DFT results

Formula; Space group; Method; Remark; Formation energy from the elements [eV atom⁻¹]
rhombohedral AuB4; R-3m, No. 166; TM; -; 0.52
triclinic H2InIBr4; P1, No. 1; LDA; doubtful: it includes the strain energy of another functional's geometry; -0.70
orthorhombic K2PtTe2; Cmc21, No. 36; TM; doubtful: it includes the strain energy of another functional's geometry; -0.78
cubic Ga4Sb3P; P-43m, No. 215; PBEsol; -; -0.15
cubic Zn4SiGeO8; F-43m, No. 216; r²SCAN+D3(BJ)-ATM; -; -1.96
trigonal InAl5P4As2; P3m1, No. 156; MS0; -; -0.65
tetragonal CuInGa4Se8; P-42m, No. 111; r²SCAN+rVV10; -; -0.65
Na2ThPbSeS3; Pm; r²SCAN+SOC; -; -1.54
B11 TiAu; -; HSE06; doubtful: it includes the strain energy of another functional's geometry; -0.44
orthorhombic IrRuSi2; Pmn21, No. 31; r2SCAN; -; -0.69
monoclinic In3SeS; P2/m, No. 10; LDA; -; -0.44
tetragonal CuIn3N2S2; P-4m2, No. 115; r2SCAN; -; -0.34